Simulation summary

When As substituting for O (As_O) in monoclinic zirconium dioxide (oxygen site having 4 zirconium neighbours, mean distance 2.21 Å, excess of spin-up over spin-down worth 1 μB at charge +4 and 0 μB at charge +3) is calculated with DD-r²SCAN (remark: it has rearranged away from the named sites; one charge is never the lowest (negative U); such values missed their lab check), the vertical emission energy for radiative capture of an electron by the defect in charge state +4 is 3.09 eV and the vertical photoionization energy for electron emission from charge state +3 is 4.87 eV.